Computed values

gas-phase cleavage of the parent ion WOS⁺ into the fragment ion WS⁺ and atomic O by ωB97M-V//ωB97X-D3(BJ) (remark: not checked against measurements) => dissociation energy D_0 6.09 eV
gas-phase dissociation Bi(NMe2)⁺ → Bi⁺ + NMe2 by ωB97M-V//ωB97X-D3(BJ) (remark: not checked against measurements; an atom's spin-orbit lowering may be too small) => dissociation energy D_0 1.89 eV
Sn(NH2)⁻(g) → Sn⁻(g) + NH2(g) by ωB97M-V//ωB97X-D3(BJ) (remark: not checked against measurements) => dissociation energy D_0 2.43 eV
fragmentation of gas-phase Fe(CO)4(NH3)⁺ to CO⁺ and neutral Fe(CO)3(NH3) by ωB97M-V//ωB97X-D3(BJ) (remark: not checked against measurements; the double hybrid and the other functionals disagree; far from the other functionals) => dissociation energy D_0 8.75 eV
gas-phase dissociation GeH3(OtBu)⁺ → GeH3 + OtBu⁺ (rearranged) by ωB97M-V//ωB97X-D3(BJ) (remark: not checked against measurements) => dissociation energy D_0 0.48 eV
the gas-phase dissociation RuF(NH2)⁺ → RuF + NH2⁺ by ωB97M-V//ωB97X-D3(BJ) (remark: not checked against measurements) => dissociation energy D_0 5.60 eV
gas-phase dissociation TeMe(CF3)⁺ → TeMe + CF3⁺ by ωB97M-V//ωB97X-D3(BJ) (remark: not checked against measurements) => dissociation energy D_0 2.56 eV
gas-phase unimolecular decomposition of the NH2I cation to NHI + H⁺ by ωB97M-V//ωB97X-D3(BJ) (remark: not checked against measurements) => dissociation energy D_0 8.61 eV